First-principles data

r2SCAN+rVV10 gives tetragonal La₄ZrP₅ (I4) a spectral width of the indefinite-permittivity range of 0.00 eV and a ⟨ε_2^inter⟩ (800–2500 nm) of 3.3.

r2SCAN predicts that Y2Pt2In (Cmmm) has a spectral width of the indefinite-permittivity range of 0.00 eV and a ⟨ε_2^inter⟩ (800–2500 nm) of 30.

r2SCAN gives Mg2PdGa3 (Pmm2) a spectral width of the indefinite-permittivity range of 0.00 eV and a ⟨ε_2^inter⟩ (800–2500 nm) of 38.

r2SCAN predicts that orthorhombic Y₂AlS (Cmcm) has a spectral width of the indefinite-permittivity range of 0.00 eV and a ⟨ε_2^inter⟩ (800–2500 nm) of 29.

r2SCAN gives Pd3Se2 (Cmcm) a spectral width of the indefinite-permittivity range of 0.00 eV and a ⟨ε_2^inter⟩ (800–2500 nm) of 42.

r2SCAN gives orthorhombic CaPd₃Ga₅ (Cmcm) a spectral width of the indefinite-permittivity range of 0.00 eV and a ⟨ε_2^inter⟩ (800–2500 nm) of 47.

r2SCAN gives rhombohedral Sc₃Hg₄Cd (R3̄m) a spectral width of the indefinite-permittivity range of 0.00 eV and a ⟨ε_2^inter⟩ (800–2500 nm) of 40.

r2SCAN gives orthorhombic Pd₂Cu₅Si (Pbam) a spectral width of the indefinite-permittivity range of 0.00 eV and a ⟨ε_2^inter⟩ (800–2500 nm) of 47.